Simulation summary

[rev-vdW-DF2] cyclic CH(O)CHCHCHCH adsorbed on the Ir(100) surface (remark: this method missed its lab check): formation energy relative to H2O(g), CH4(g) and H2(g) = 3.95 eV
[rev-vdW-DF2] H/CoSi2(111) (adatom, Si-terminated surface, preadsorbed CH3 at 5.4 nm⁻²), 1.12 nm² cell (remark: this method missed its lab check on clean surfaces; the surface itself rearranges): formation energy w.r.t. H2 gas = -0.49 eV, ΔΔE_ads vs. clean surface (positive = weaker binding) = -0.13 eV
[RPBE//rev-vdW-DF2] OH adsorbed on Rh(111) precovered with 1.3 acac per nm², 1.57 nm² cell, acac: acetylacetonate (remark: the same calculation in rev-vdW-DF2 missed its lab check on clean surfaces): formation energy relative to H2O(g) and H2(g) = 0.43 eV
[RPBE//rev-vdW-DF2] AlCpI adsorbed on Al/Cu-terminated η2-CuAl(001) (axes b < c < a) (remark: the same calculation in rev-vdW-DF2 missed its lab check; an adsorbate has partly split): formation energy relative to Al(s), CH4(g), HI(g) and H2(g) = 4.99 eV